Calculated properties

tetragonal Sm5Tl3 (I4/mcm) | r2SCAN | elastic stiffness C11: 109 GPa | elastic stiffness C12: 33.5 GPa | elastic stiffness C13: 33.6 GPa | elastic stiffness C33: 65.4 GPa | elastic stiffness C44: 0.3 GPa | elastic stiffness C66: 34.4 GPa
tetragonal Y5RuIn4 (P4/mmm) | r2SCAN | elastic stiffness C11: 106 GPa | elastic stiffness C12: 35.5 GPa | elastic stiffness C13: 67.9 GPa | elastic stiffness C33: 69.7 GPa | elastic stiffness C44: 49.5 GPa | elastic stiffness C66: 44.0 GPa
orthorhombic SmZn3 (Pnma) | r2SCAN | elastic stiffness C11: 98.4 GPa | elastic stiffness C12: 58.2 GPa | elastic stiffness C13: 58.1 GPa | elastic stiffness C22: 142 GPa | elastic stiffness C23: 40.8 GPa | elastic stiffness C33: 127 GPa
orthorhombic Mn5Ni (Amm2) | r2SCAN | elastic stiffness C11: 223 GPa | elastic stiffness C12: 26.2 GPa | elastic stiffness C13: 39.1 GPa | elastic stiffness C22: 190 GPa | elastic stiffness C23: 68.3 GPa | elastic stiffness C33: 178 GPa
triclinic C34H22N6O14Zn4 (P-1) | r2SCAN+rVV10 | elastic stiffness C24: -26.3 GPa | elastic stiffness C25: -1.2 GPa | elastic stiffness C26: -7.3 GPa | elastic stiffness C34: -14.9 GPa | elastic stiffness C35: -1.1 GPa | elastic stiffness C36: 3.9 GPa
triclinic NaAuI6 (P-1) | r2SCAN+rVV10 | elastic stiffness C45: 0.6 GPa | elastic stiffness C46: -1.3 GPa | elastic stiffness C56: 5.6 GPa
trigonal CaMgRh2Ge2 (P-3m1) | r2SCAN | elastic stiffness C11: 193 GPa | elastic stiffness C12: 73.6 GPa | elastic stiffness C13: 37.5 GPa | elastic stiffness C33: 114 GPa | elastic stiffness C44: 38.9 GPa | elastic stiffness C14: 20.9 GPa
BaSr2MnS4 (Cmcm) | r2SCAN+rVV10 | elastic stiffness C44: 14.4 GPa | elastic stiffness C55: 28.4 GPa | elastic stiffness C66: 36.6 GPa
HfTi3 (Pmmn) | r2SCAN | elastic stiffness C44: 48.5 GPa | elastic stiffness C55: 53.1 GPa | elastic stiffness C66: 51.6 GPa
rhombohedral AgFe(CO3)2 (R-3) | r2SCAN+U | elastic stiffness C11: 199 GPa | elastic stiffness C12: 74.8 GPa | elastic stiffness C13: 62.7 GPa | elastic stiffness C33: 79.0 GPa | elastic stiffness C44: 20.6 GPa | elastic stiffness C14: 9.3 GPa
monoclinic CrSb(SeO3)4 (P2_1/c) | r2SCAN+U | elastic stiffness C44: 51.4 GPa | elastic stiffness C55: 51.1 GPa | elastic stiffness C66: 49.1 GPa | elastic stiffness C15: 0.1 GPa | elastic stiffness C25: -2.8 GPa | elastic stiffness C35: 2.0 GPa
monoclinic W3Mo8 (C2/m) | r2SCAN | elastic stiffness C46: -0.2 GPa
Rh2PdB2 (Cc) | r2SCAN | elastic stiffness C44: 98.7 GPa | elastic stiffness C55: 102 GPa | elastic stiffness C66: 39.6 GPa | elastic stiffness C15: 7.8 GPa | elastic stiffness C25: -8.3 GPa | elastic stiffness C35: -6.6 GPa
Ni5Sn (C2/m) | r2SCAN | elastic stiffness C11: 280 GPa | elastic stiffness C12: 163 GPa | elastic stiffness C13: 130 GPa | elastic stiffness C22: 254 GPa | elastic stiffness C23: 153 GPa | elastic stiffness C33: 270 GPa
triclinic Sr3Co3N5 (P-1) | r2SCAN | elastic stiffness C45: 0.5 GPa | elastic stiffness C46: -11.6 GPa | elastic stiffness C56: -6.9 GPa
La3Au2Al7 (R-3m) | r2SCAN | elastic stiffness C11: 146 GPa | elastic stiffness C12: 42.3 GPa | elastic stiffness C13: 59.3 GPa | elastic stiffness C33: 154 GPa | elastic stiffness C44: 58.2 GPa | elastic stiffness C14: -7.6 GPa